Within r2SCAN on HSE06 geometries, Zr-site Al paired with Zr-site Al in HfO$_{4}$Zr in Pc (polar orthorhombic phase, Hf and Zr in alternate (001) planes, charge -1, spin 1/2, about C1 symmetry, nucleus: Hf with 7 O at 2.06 to 2.33 Å, 3.48 Å from the atom with the most spin) (remark: this charge is never the stable one; the isotropic part lacks core polarization) is found to have a ¹⁷⁷Hf isotropic hyperfine parameter a$_{iso}$ of -5.50 MHz and an axial part (A∥ − A$_{iso}$)/2 of the ¹⁷⁷Hf hyperfine tensor of 0.29 MHz. Al on Hf's site next to F on O's site in HfO2 in Pca21 (charge -1, spin 1/2, on the O site with 3 Hf at a mean 2.10 Å, about C1 symmetry, nucleus: Hf with 7 O at 2.06 to 2.27 Å, 3.46 Å from the atom with the most spin) was studied in r2SCAN on HSE06 geometries (remark: hardly checked against measurements for such a metal; this charge is never the stable one; the electron may be partly the host's own; the orbital term is left out, and may be large; the isotropic part lacks core polarization), where its ¹⁷⁷Hf isotropic hyperfine parameter a$_{iso}$ equals -14.0 MHz and its axial part (A∥ − A$_{iso}$)/2 of the ¹⁷⁷Hf hyperfine tensor equals 1.54 MHz. Si-site B paired with O-site N in zircon-type HfO$_{4}$Si (charge +3, spin 1/2, about C1 symmetry, nucleus: Hf with 8 O at 2.06 to 2.59 Å, 3.37 Å from the atom with the most spin) was studied in PBEsol on HSE06 geometries (remark: the isotropic part lacks core polarization), where its ¹⁷⁷Hf isotropic hyperfine parameter a$_{iso}$ equals 16.7 MHz and its axial part (A∥ − A$_{iso}$)/2 of the ¹⁷⁷Hf hyperfine tensor equals 2.17 MHz.